- orthorhombic In2Al3As3Bi2 [Imm2]: AM05 formation energy per atom -0.09 eV per atom
- tetragonal Rh3Ti2Y [P4/mmm]: MS-B86bl formation energy per atom -0.82 eV per atom
- tetragonal LaSiAl3 [I4mm]: HSE06 hybrid DFT formation energy per atom -0.42 eV per atom
- KMg4P3 [P4/mmm]: DFT-LDA formation energy per atom -0.65 eV per atom
- monoclinic CoBaS2O8 [C2/m]: r2SCAN meta-GGA formation energy per atom -1.92 eV per atom
- monoclinic ordered Ta0.5Nb0.5Pd5 [C2/m]: DFT-LDA (remark: doubtful: it includes the strain energy of another functional's geometry) formation energy per atom -0.39 eV per atom
- triclinic In2MnS2Se2 [P1]: r2SCAN+rVV10 formation energy per atom -0.83 eV per atom
- rhombohedral ordered Si0.4Ge0.6 [R-3m]: DFT (PBEsol) formation energy per atom 0.01 eV per atom